Computed values

r2SCAN with spin–orbit coupling gives indium monosulfide (space group R3m, no. 160) a VB spin splitting of 0.00 meV and a conduction-band spin splitting of 0.00 meV.
r2SCAN with spin–orbit coupling predicts that Cs₂Ag₂PdBr₆ (space group C2/m, no. 12) has a VB spin splitting of 0.00 meV, a k-linear spin-splitting coefficient of the valence band of 0.00 eV Å, a conduction-band spin splitting of 0.00 meV and a conduction-band spin-splitting coefficient α of 0.00 eV Å.
r2SCAN with spin–orbit coupling gives C20H12N2O2 (space group P-1) a VB spin splitting of 0.00 meV, a k-linear spin-splitting coefficient of the valence band of 0.00 eV Å, a conduction-band spin splitting of 0.00 meV and a conduction-band spin-splitting coefficient α of 0.00 eV Å.
r2SCAN with spin–orbit coupling predicts that Ag₂B₂SeS₃ (space group C2, no. 5) has a VB spin splitting of 57 meV, a k-linear spin-splitting coefficient of the valence band of 0.46 eV Å, a conduction-band spin splitting of 0.00 meV and a conduction-band spin-splitting coefficient α of 0.10 eV Å.
r2SCAN with spin–orbit coupling predicts that NaNO (space group P2₁/c, no. 14) has a VB spin splitting of 0.00 meV, a k-linear spin-splitting coefficient of the valence band of 0.00 eV Å, a conduction-band spin splitting of 0.00 meV and a conduction-band spin-splitting coefficient α of 0.00 eV Å.
r2SCAN with spin–orbit coupling predicts that Li(NH3)2NH2 (space group C2221) has a VB spin splitting of 0.00 meV and a conduction-band spin splitting of 0.00 meV.
r2SCAN with spin–orbit coupling predicts that Ba₂CdF₆ (space group Immm, no. 71) has a VB spin splitting of 0.00 meV, a k-linear spin-splitting coefficient of the valence band of 0.00 eV Å, a conduction-band spin splitting of 0.00 meV and a conduction-band spin-splitting coefficient α of 0.00 eV Å.
r2SCAN with spin–orbit coupling predicts that K5BiO5 (space group C2) has a VB spin splitting of 2 meV, a conduction-band spin splitting of 0.00 meV and a conduction-band spin-splitting coefficient α of 0.06 eV Å.
r2SCAN with spin–orbit coupling gives RbAgBaBr₄ (space group P2₁/m, no. 11) a VB spin splitting of 0.00 meV, a k-linear spin-splitting coefficient of the valence band of 0.00 eV Å, a conduction-band spin splitting of 0.00 meV and a conduction-band spin-splitting coefficient α of 0.00 eV Å.
r2SCAN with spin–orbit coupling predicts that Cs₂Rb₂CdP₂ (space group R3̄m, no. 166) has a VB spin splitting of 0.00 meV, a k-linear spin-splitting coefficient of the valence band of 0.00 eV Å, a conduction-band spin splitting of 0.00 meV and a conduction-band spin-splitting coefficient α of 0.00 eV Å.
r2SCAN with spin–orbit coupling gives K₅NpO₆ (space group C2/m, no. 12) a VB spin splitting of 0.00 meV, a k-linear spin-splitting coefficient of the valence band of 0.00 eV Å, a conduction-band spin splitting of 0.00 meV and a conduction-band spin-splitting coefficient α of 0.00 eV Å.
r2SCAN with spin–orbit coupling gives Rb3H3P2O8 (space group C2/m) a VB spin splitting of 0.00 meV, a k-linear spin-splitting coefficient of the valence band of 0.00 eV Å, a conduction-band spin splitting of 0.00 meV and a conduction-band spin-splitting coefficient α of 0.00 eV Å.
r2SCAN with spin–orbit coupling gives YAg(SeO4)2 (space group R-3) a VB spin splitting of 0.00 meV, a k-linear spin-splitting coefficient of the valence band of 0.00 eV Å, a conduction-band spin splitting of 0.00 meV and a conduction-band spin-splitting coefficient α of 0.00 eV Å.
r2SCAN with spin–orbit coupling gives K₂CdF₄ (space group Pbam, no. 55) a VB spin splitting of 0.00 meV, a k-linear spin-splitting coefficient of the valence band of 0.00 eV Å, a conduction-band spin splitting of 0.00 meV and a conduction-band spin-splitting coefficient α of 0.00 eV Å.
r2SCAN with spin–orbit coupling predicts that Cs₄ZnH₆ (space group Cm, no. 8) has a VB spin splitting of 24 meV and a conduction-band spin splitting of 9 meV.
r2SCAN with spin–orbit coupling predicts that Sr₅P₃F (space group P6₃/mcm, no. 193) has a VB spin splitting of 0.00 meV, a k-linear spin-splitting coefficient of the valence band of 0.00 eV Å, a conduction-band spin splitting of 0.00 meV and a conduction-band spin-splitting coefficient α of 0.00 eV Å.
r2SCAN with spin–orbit coupling gives C₁₈H₁₂Br₂O₂ (space group P2₁, no. 4) a VB spin splitting of 1 meV and a conduction-band spin splitting of 0.00 meV.
r2SCAN with spin–orbit coupling gives Sr₂PbSnSe₄ (space group P2/m, no. 10) a VB spin splitting of 0.00 meV, a k-linear spin-splitting coefficient of the valence band of 0.00 eV Å, a conduction-band spin splitting of 0.00 meV and a conduction-band spin-splitting coefficient α of 0.00 eV Å.
r2SCAN with spin–orbit coupling gives Tl3Hg2ZnF9 (space group P-3m1) a VB spin splitting of 0.00 meV, a k-linear spin-splitting coefficient of the valence band of 0.00 eV Å, a conduction-band spin splitting of 0.00 meV and a conduction-band spin-splitting coefficient α of 0.00 eV Å.
r2SCAN with spin–orbit coupling gives Tl2HgSnSe4 (space group I-42m) a VB spin splitting of 0.00 meV and a conduction-band spin splitting of 0.00 meV.
r2SCAN with spin–orbit coupling predicts that KUTaO6 (space group Imma) has a VB spin splitting of 0.00 meV, a k-linear spin-splitting coefficient of the valence band of 0.00 eV Å, a conduction-band spin splitting of 0.00 meV and a conduction-band spin-splitting coefficient α of 0.00 eV Å.
r2SCAN with spin–orbit coupling predicts that Na₃NpHf₂N₆ (space group C2/m, no. 12) has a VB spin splitting of 0.00 meV, a k-linear spin-splitting coefficient of the valence band of 0.00 eV Å, a conduction-band spin splitting of 0.00 meV and a conduction-band spin-splitting coefficient α of 0.00 eV Å.
r2SCAN with spin–orbit coupling gives Ag₅BiF₈ (space group I4̄m2, no. 119) a VB spin splitting of 25 meV, a k-linear spin-splitting coefficient of the valence band of 0.09 eV Å and a conduction-band spin splitting of 0.00 meV.
r2SCAN with spin–orbit coupling predicts that Rb₂CaPuO₆ (space group Fm3̄m, no. 225) has a VB spin splitting of 0.00 meV, a k-linear spin-splitting coefficient of the valence band of 0.00 eV Å, a conduction-band spin splitting of 0.00 meV and a conduction-band spin-splitting coefficient α of 0.00 eV Å.